Calculated properties

* clean Pt(111) surface, C atom (bonded to 3 F and C; C-F 1.33 to 1.35 Å, C-C 1.53 Å) of intact adsorbed hexafluoroacetylacetone (enol), coverage 0.94 per nm²: r2SCAN ΔSCF on r2SCAN+rVV10 geometries (remark: not checked against measurements) core-level C 1s binding-energy shift (relative to C bonded to 3 F and C in gaseous Hhfac, 1.32, 1.34, 1.35 and 1.54 Å from its heavy neighbours, after adding the adsorbate-free surface's work function) -2.08 eV, initial-state part of the C 1s shift (relative to C bonded to 3 F and C in gaseous Hhfac, 1.32, 1.34, 1.35 and 1.54 Å from its heavy neighbours, after adding the adsorbate-free surface's work function) 0.09 eV, final-state (screening) part of the C 1s shift (relative to C bonded to 3 F and C in gaseous Hhfac, 1.32, 1.34, 1.35 and 1.54 Å from its heavy neighbours, after adding the adsorbate-free surface's work function) -2.17 eV
* a-GaZnO (Ga:Zn = 5:1), Ga atom (bonded to 4 O; 3.89 Å from the defect) at an O vacancy holding one H (charge -1; as H on metal; the missing O was bonded to 2 Ga and 1 Zn; nearest metals Ga at 1.6 Å, Ga at 1.6 Å, Zn at 2.3 Å, Ga at 2.9 Å and Ga at 3.1 Å): HSE06 on r2SCAN geometries (remark: such values missed their lab check; a learned potential made the glass; metals trap two of the electrons) quadrupole coupling C_Q of ⁷¹Ga -10.2 MHz